Computed values

- BaCaRu2O6 (#123), lattice parameters set to BaPbRu2O6 values: PBE spin polarization near E_F -3.22 %, largest on-site spin moment 1.218 Bohr magnetons
- ZrVN2 (#123): AM05 (remark: doubtful) spin polarization near E_F 21.49 %, largest on-site spin moment 0.444 Bohr magnetons
- Lu2FeCoC2 (#47): r2SCAN spin polarization near E_F -7.13 %, largest on-site spin moment 1.503 Bohr magnetons
- IrRh2Co9 (P-62m), +2.25% biaxial strain in the (0001) plane, other dimensions held: PBEsol spin polarization near E_F -35.08 %, largest on-site spin moment 1.821 Bohr magnetons
- Ru3HgC (#221): r2SCAN (remark: doubtful) spin polarization near E_F -8.99 %, largest on-site spin moment 0.757 Bohr magnetons
- CaRuO2Se (#123), external pressure of 5 GPa: r2SCAN (remark: doubtful) spin polarization near E_F 33.24 %, largest on-site spin moment 0.590 Bohr magnetons
- H2CoO2 (P-3m1): LDA spin polarization near E_F -100 %, largest on-site spin moment 2.523 Bohr magnetons
- spinel Co2TiO4 (Fd-3m): PBEsol spin polarization near E_F -93.67 %, G_H 52.29 GPa, E_Hill 144.3 GPa, elastic stiffness coefficient c11 262.5 GPa, elastic stiffness coefficient c12 169.8 GPa, elastic stiffness coefficient c44 56.64 GPa
- Sr2TiRuO6 (#123), biaxially strained by +1.6% in the (001) plane: r2SCAN (remark: doubtful) spin polarization near E_F -89.86 %, largest on-site spin moment 1.437 Bohr magnetons
- Sr3CoFe2O6 (P4/mmm): PBE spin polarization near E_F -71.81 %, largest on-site spin moment 2.961 Bohr magnetons
- Zr2VSe6, two-dimensional (2D) nanosheet: LDA spin polarization near E_F 71.42 %, largest on-site spin moment 0.989 Bohr magnetons
- Li2Fe3TeO8 (#186), biaxially strained by +1.5% in the (0001) plane: PBE spin polarization near E_F -40.54 %, largest on-site spin moment 3.844 Bohr magnetons, E_strain 2.200 meV per atom, average in-plane normal stress (+ tensile, − compressive) 2.805 GPa
- Bi2RuFeO6 (R3): PBEsol (remark: doubtful) spin polarization near E_F 47.90 %
- LaCoO2Te (#25): LDA+U spin polarization near E_F -74.92 %, largest on-site spin moment 2.364 Bohr magnetons
- Fe3Co2Mn (P4/mmm), on the lattice of Fe3Co2Pt: PBE (remark: doubtful) spin polarization near E_F -17.72 %
- NbMoO5 (#38): PBEsol (remark: doubtful) spin polarization near E_F 14.29 %
- cubic perovskite barium ruthenate (#221), uniaxial strain ∥ [111]: -1%: PBEsol spin polarization near E_F 3.31 %, E_strain 0.930 meV per atom, longitudinal stress in uniaxial tension (+) or compression (−) -2.396 GPa
- MnGa (P213): PBEsol spin polarization near E_F -25.31 %, largest on-site spin moment 2.113 Bohr magnetons
- VGe3 (#223): PBEsol (remark: doubtful) spin polarization near E_F -40.16 %
- BaYAgCuO5 (P4mm), +1% biaxial strain in the (001) plane, other dimensions held: SCAN spin polarization near E_F -22.69 %, largest on-site spin moment 0.344 Bohr magnetons
- NbVN2 (#123): PBEsol (remark: doubtful) spin polarization near E_F 15.38 %, largest on-site spin moment 0.538 Bohr magnetons
- HfVO4 (Pmc21), +1% uniaxial strain along [001], other dimensions held: LDA (remark: doubtful) spin polarization near E_F 48.84 %
- Sr2ZrRuO6 (#123), external pressure of 8 GPa: PBE spin polarization near E_F 2.57 %
- Li2Fe3NbO8 (R-3m): PBE (remark: not the ground state) spin polarization near E_F -1.11 %, largest on-site spin moment 3.845 Bohr magnetons